Within HSE06@PBE, a (0001)-oriented surface of hexagonal potassium phosphide (K₃P) (P6₃/mmc, hexagonal) (15.2 Å film) is found to have an electron affinity χ of 1.7 eV. Within PBE+D3(BJ), a 2D sheet of monoclinic ZrSSe (C2/m, monoclinic) (2 layers) is found to have an electron affinity χ of 5.3 eV. Within GGA-PBEsol, B1 sodium fluoride(001) surface (13.9 Å film) is found to have an electron affinity χ of 1.0 eV. A neutral tellurium monovacancy (next to 3 Sb and 3 Sn) in a sheet of SnBiSbTe₄ (28-atom cell) was studied in GGA-PBEsol, where its electron affinity χ equals 4.3 eV.